Computed values

| Crystal | Space group | System | Method | Remark | Result |
|---|---|---|---|---|---|
| Ni3Au2AgPb2 | Amm2, no. 38 | - | DFT-PBEsol | doubtful: the average over energy may be far from the value at the Fermi level itself, and can even change the other way | density of states within about 0.2 eV of the Fermi level 0.644 states/eV per atom |
| PdPtNi4B2 | Amm2, no. 38 | (001) plane strained biaxially by +0.8% | r2SCAN+rVV10 | - | density of states within about 0.2 eV of the Fermi level 0.641 states/eV per atom; energy relative to the unstrained cell 1.199 meV/atom; mean in-plane stress, positive in tension 2.374 GPa |
| BaCa2Sn4 | Immm | - | AM05 | - | density of states within about 0.2 eV of the Fermi level 0.469 states/eV per atom |
| Co3Ni2GeSi4 | Amm2, no. 38 | - | BLYP | - | density of states within about 0.2 eV of the Fermi level 0.637 states/eV per atom |
| CsCl-type lanthanum monoantimonide | Pm-3m, no. 221 | - | DFT-PBEsol | - | density of states within about 0.2 eV of the Fermi level 0.859 states/eV per atom; mean Fermi velocity 3.537 10⁵ m/s |
| A15 Ta3Au | - | under uniaxial strain of +2.4% in the [110] direction | TASK | - | density of states within about 0.2 eV of the Fermi level 1.184 states/eV per atom |
| WCo | Pm-3m, no. 221 | - | DFT-HSE06 | not the ground state | density of states within about 0.2 eV of the Fermi level 0.389 states/eV per atom; spin polarisation near the Fermi level 4.07 %; largest spin moment on one atom 1.978 μB |
| GeSn8C | R3m, no. 160 | - | DFT-r2SCAN | - | density of states within about 0.2 eV of the Fermi level 0.202 states/eV per atom |
| Y2Hf2Ni3 | R-3m | - | TM | - | density of states within about 0.2 eV of the Fermi level 0.776 states/eV per atom |
| Mn5Os | Amm2, no. 38 | - | DFT-PBEsol | - | density of states within about 0.2 eV of the Fermi level 1.200 states/eV per atom |
| TaZn | P4/nmm | - | r2SCAN+rVV10 | - | density of states within about 0.2 eV of the Fermi level 0.784 states/eV per atom; mean Fermi velocity 4.491 10⁵ m/s |
| Sc5FeAg4 | P4/mmm | - | MS-B86bl | - | density of states within about 0.2 eV of the Fermi level 0.692 states/eV per atom |